Formula; Space group; System; Method; Mean nearest-neighbour distance [Å]; Film thickness t from the outermost nuclear positions [Å]; Shortest interatomic distance [Å]
PtNiGeSi(0 1 0) surface; P2₁/m, no. 11; 3.5 Å thick layer; DFT-r2SCAN; 2.272; 3.151; 2.193
indium bismuthide (InBi); F4̄3m, no. 216; (1 1 0) surface plane, 9.7 Å thick layer; DFT-PBE; 2.951; 7.934; 2.942